First-principles data

Crystal  System  Theory  Remark  out-of-plane IR intensity per cell [km/mol]
a-SiO2 (4.1 OH/nm²)  band of the bend of OH bonded to Si (mixed with the Si-O stretch of OH bonded to Si; the 2nd highest in wavenumber of 3 such; one mode per cell) at the reacting site before the step (O)2Hf(NEtMe)2* + H2O → (O)2Hf(NEtMe)(OH)* + HNEtMe (earlier: Hf(NEtMe)4 binds at O-H and loses NEtMe as HNEtMe, then the grafted group loses NEtMe as HNEtMe to another O-H), slab model with a cell area of 1.5 nm²  r2SCAN+rVV10  not checked against measurements; one small patch, and a learned potential made the glass  26